Simulation summary

Formula, Symmetry, Case, Functional, Remark, Result
Pd2GeSi, Pmn21, -, PET-OMat-S (machine-learned potential), -, lowest zone-center optical phonon frequency (negative if imaginary) 82.75 1/cm
WHfSe4, Cm, "sheet, 2 layers", r2SCAN+D3(BJ), -, calculated energy gap 0.00 eV
TaP2 (tantalum diphosphide), #12, "(100)-oriented surface, 15.4 Å thick", PET-OMat-S+D3(BJ) (machine-learned potential), -, surface energy γ 2.74 J/m²
Ni3Si (trinickel silicide), #123, "Sb on the Si site (SbSi), 25% Sb doping, +2% biaxial strain in the (001) plane", MS2, "doubtful: the average over energy may be far from the value at the Fermi level itself, and can even change the other way", electronic density of states near the Fermi level (within about 0.4 eV) 0.589 states/eV per atom
YGa3N4, Pm, -, DFT (r2SCAN), -, volume 12.9 Å3/atom
TiPdSi2(010), #31, 5.7 Å thick, DFT (PBEsol), -, surface energy γ 1.03 J/m²
In4ScAlAs5N, #156, -, PBE+rVV10L, doubtful: it includes the strain energy of another functional's geometry, mixing energy relative to In4ScAlN6 and In4ScAlAs6 in the P3m1 structure 101.1 meV atom⁻¹
MgHfTiO5, #38, -, DFT (PBEsol), -, lattice parameter a 10.16 angstrom; unit cell dimension b 3.854 angstrom; lattice constant c 9.980 angstrom; theoretical density 5.620 g/cm3; ⟨d_NN⟩ 1.952 angstrom; Ti–neighbour distance averaged over the 6 closest atoms 1.993 angstrom
In2AlAs3, I-4m2, "(100) surface, 4.2 Å film", HSEsol, -, electron affinity χ 3.44 eV
HgZnSSe, R3m, -, DFT (LDA), -, volume 23.5 Å3/atom
InGaAl2O6, #8, -, DFT (PBEsol), -, CBM effective mass 0.30 mₑ
ordered InSe0.5S0.5, #160, "freestanding sheet, layer count 1", RPBE+D3, -, calculated direct band gap 1.887 eV